Formula & Case & Method & Result \\
\hline
the transition state of the gas-phase protolysis TaH3Cp2 + HBr → TaH2Cp2Br + H2 & singlet path & ωB97X-D3(BJ) & H-H distance (forming bond) 0.77 Å; H-H Mayer bond order (forming bond) 0.82 \\
transition state of the gas-phase protolysis MoH2(EtCp)2 + HI → MoH(EtCp)2I + H2 & singlet reaction channel & ωB97X-D3(BJ) & H-H distance (forming bond) 0.78 Å; H-H Mayer bond order (forming bond) 0.78 \\
the gas-phase protolysis RuH2F3 + H2 → RuH3F2 + HF & - & ωB97X-D3(BJ) & H-H distance (reacting bond in the second reactant) 0.76 Å; H-H Mayer bond order (reacting bond in the second reactant) 1.00 \\
transition state of the gas-phase oxidative addition Ir(Me-amd)(CO) + H2 → IrH2(Me-amd)(CO) & singlet path, step 2 of 2; Me-amd: N,N'-dimethylacetamidinate & ωB97X-D3(BJ) & H-H distance (bond that the reaction breaks) 0.89 Å; H-H Mayer bond order (bond that the reaction breaks) 0.55; Ir-H distance (bond that the reaction forms) 1.70 Å \\